Task: estimate the rev-vdW-DF2 result for the reaction MoO2Br2* → MoOBr2* + O* on Si-terminated tetragonal MoSi2(112).
Answer: breaking Mo-O bond distance at the TS 2.54 angstrom, TS imaginary mode frequency with a frozen slab (absolute value) 179 cm⁻¹, net atomic Bader charges summed over the adsorbate in the transition state -2.99 e and ZPE(TS) − ZPE(reactant state) -0.03 eV